r2SCAN+rVV10 predicts that a single Ag adatom on clean NiSi(010) (Pnma setting with b as the shortest axis) (remark: this method missed its lab check on metal adatoms; the thin slab distorts; the surface is metastable, as it has a lower form) has an atomic adsorption energy with respect to the isolated atom (negative means binding) of -3.114 eV.
PBEsol ΔSCF on r2SCAN+rVV10 geometries gives a surface O atom (bonded to Si, and to C of the adsorbate; 0.3 Å below the adsorbate-free surface's top heavy atom) beside reacted CH2 (turned into CH3 (with H from the slab, on O)) on hydroxylated α-cristobalite SiO₂(101) (single silanols, 4.9 OH/nm²) (surface concentration Γ = 0.61 nm⁻²) (remark: its lab check passed, but had no case like this; other products may be lower) an O 1s core ionization energy (relative to the vacuum level of the surface with no adsorbate, calibrated using one experimental peak) of 538.29 eV and a ΔBE(O 1s) vs. the substrate peak of 0.35 eV.
r²SCAN predicts that the Li_Ga-Hᵢ associate in monoclinic Ga₂O₃ (charge +1, at a 4-fold site of Ga, Cs symmetry, local vibrational mode: the highest of 2 found about its light atoms, mainly a stretch of O-H) (remark: further local modes may be missing) has an anharmonic fundamental wavenumber without mode coupling of 3484 cm-1, an anharmonic first-overtone frequency of 6790 cm-1, an anharmonic v = 0 → 1 transition wavenumber on deuteration (H → D) of 2570 cm-1, a ν(H)/ν(D) (anharmonic) of 1.356 and a relative frequency shift due to anharmonicity Δν_anh/ν_harm of -4.7 %.
CCSD(T)//ωB97X-D3(BJ) gives the gas-phase dissociative ionization e⁻ + 1,4-C6H4F2 → C6H3F2 (SMILES Fc1[c]cc(F)cc1) + H⁺ + 2 e⁻ (parent molecule: 1,4-difluorobenzene) a thermochemical threshold E_th(0 K) of 18.53 eV.
optB88-vdW//rev-vdW-DF2 gives the reaction Si2* → 2 Si* on Si-terminated NiSi2(111) (remark: not checked against measurements; an adsorbate's atoms are at most weakly bonded to each other) a reaction energy with each species adsorbed separately of -0.94 eV.
PBEsol gives polar orthorhombic (Pca21) HfO2 with Y on 6.25% of the cation sites and Ta on 6.25% of the cation sites (stress-free, one quasi-random Hf28Y2Ta2O64 cell, single domain, axis 1 the long one and 3 along the polarization as counted from fluorite) (remark: not checked against measurements) a C11 of 379 GPa, a C22 of 391 GPa, a C33 of 379 GPa, a C23 of 130 GPa, a C13 of 117 GPa and a C12 of 149 GPa.
scalar-relativistic r2SCAN predicts that an isolated neutral Lu–Ir atom pair (lowest state identified, spin-unrestricted SCF) has a twice the total spin projection (2S_z) at 2 Å of 0.00.
HSE06 on r2SCAN geometries predicts that an O atom (bonded to 1 In and 2 Ga; 3.44 Å from the defect) at interstitial H (charge -1; as a hydroxyl; nearest metals Ga at 2.5 Å, Ga at 2.6 Å, Zn at 2.6 Å, In at 2.7 Å and Ga at 2.8 Å) in amorphous InGaZnO4 (cooled at 270 K/ps) (remark: such values missed their lab check; a learned potential made the glass; it may ionize in a larger cell; metals trap two of the electrons, and in HSE06 such forms are almost never as stable as charge +1; includes a lasting rearrangement of the glass) has a ¹⁷O quadrupole coupling constant (C_Q) of 4.82 MHz.
PBE0-D4//rev-vdW-DF2 gives the sublimation 1/2 Ag2(thd)2(PEt3)2(s) → AgC17H34O2P(g) (P-1 molecular crystal with 2 formula units in the primitive unit cell) (remark: the same calculation in rev-vdW-DF2 missed its lab check on differences between like compounds) an E_sub (no ZPE or thermal corrections) of 133.9 kJ mol⁻¹ and an estimated sublimation enthalpy ΔH_sub at 298 K (static ΔE_sub − 2RT) of 128.9 kJ mol⁻¹.
r2SCAN-D4//PBE0-D3(BJ) predicts that the gas-phase reaction GaF3(OH2) → GaF3 + H2O (remark: this method missed its lab check) has an enthalpy of bond dissociation at 298 K of 105.9 kJ mol⁻¹.
r2SCAN+rVV10//rev-vdW-DF2 gives hydrogen transfer from adsorbed CH₄ to the Si-terminated (10-11) surface of hexagonal MoSi₂ to form adsorbed CH₃ (remark: not checked against measurements) a reaction energy with each species adsorbed separately of -0.51 eV.
r²SCAN gives Σ3 (22-1)/(001)[1-10] asymmetric tilt grain boundary in fcc Rh a maximum interstitial hole radius (hole center to nearest nucleus) of 2.03 angstrom.